Formula; Symmetry; Case; Method; Result
stannite-type Cu₂CdSnTe₄; -; substitutional molybdenum impurity at the copper site (Mo_Cu), 1/8 substitution; GGA-PBEsol; "lattice parameter a 6.213 angstrom; lattice constant c 12.42 angstrom; average distance from the dopant site to its 4 nearest neighbors 2.588 angstrom; volume change per atom 1.762 %"
monoclinic Au₄Cu₃Zn; C2/m; -; r²SCAN; "lattice parameter a 11.54 angstrom; b-axis lattice constant 11.59 angstrom; lattice constant c 7.648 angstrom"